DFT results

r2SCAN gives Al on a Si site at the Σ5 (310)[001] symmetric tilt grain boundary of CaF2-type NiSi₂ (one Si atom replaced by solute per 0.92 nm² of GB, 2.7 Å from the boundary plane) (remark: not checked against measurements) a segregation energy from a substitutional site in bulk NiSi2 (negative if bound) of 0.25 eV.